First-principles data

| crystal | space group | case | method | remark | result |
|---|---|---|---|---|---|
| Ti₄Mo₄C₅ | No. 8 | (010) biaxial strain, ε = -1% | PET-OMAD-S (machine-learned potential) | - | average volume per atom 11.6 Å3/atom |
| ordered MgGe₀.₅Si₀.₅O₃ | No. 9 | - | RPBE | - | electron effective mass 0.46 m₀ |
| ordered CdSe₀.₅Te₀.₅ | No. 156 | (0001) biaxial strain, ε = +0.75% | bond-order (force field) | - | minimum optical phonon frequency ω_min at the Γ point (imaginary modes negative) 56.23 cm^-1 |
| AgFeHf₂O₆ | No. 146 | - | DFT-PBE | - | ΔE_f -2.24 eV/atom |
| TiNb2MoCo8 | P-4m2 | - | DFT-PBE | - | a-axis lattice constant 4.730 Å; cell length c 6.680 Å; density 8.901 g/cm^3; nearest-neighbor distance averaged over all atoms 2.484 Å |
| OsFeNi6 | C2/m | - | DFT-PBE | - | net spin moment 0.57 μB/atom |
| Sr2LuIn | Fm-3m | - | revPBE | doubtful: it includes the strain energy of another functional's geometry | ΔE_f 0.03 eV/atom |
| Sn₂Si | No. 156 | - | PET-OMat-S (machine-learned potential) | without LO-TO splitting | ω_max(Γ) 320 cm^-1 |
| ordered Ga₁.₅Al₀.₅O₃ | No. 8 | under uniaxial strain of +1% in the [010] direction | DFT-PBEsol | - | a-axis lattice constant 12.09 Å; b lattice parameter 3.036 Å; cell length c 5.776 Å; density 5.364 g/cm^3; nearest-neighbor distance averaged over all atoms 1.857 Å; minimum first-shell distance around Ga 1.834 Å |
| Pt₃Cd₃Ga₂ | No. 25 | - | DFT-PBE | - | ΔE_f -0.26 eV/atom |
| Nb₄MoN₅ | No. 166 | - | DFT-PBEsol | doubtful | density of states N(E) averaged over approximately E_F ± 0.2 eV 0.492 states/eV per atom |
| wurtzite CdO | P63mc | - | rev-vdW-DF2 | - | polycrystalline shear modulus in the Voigt-Reuss-Hill approximation 15.59 GPa; Young's modulus E in the Hill approximation 44.41 GPa; elastic stiffness c11 127.7 GPa; elastic stiffness c12 96.62 GPa; elastic stiffness c13 85.20 GPa; elastic stiffness c33 101.8 GPa |